Simulation summary

With r2SCAN meta-GGA, we obtain for K2OsO2Cl4 (space group I4/mmm) a formation enthalpy of -1.48 eV/atom.

Calculations on La3Ag2Sn intermetallic (space group Cmmm) with r2SCAN meta-GGA yield a formation enthalpy of -0.46 eV/atom.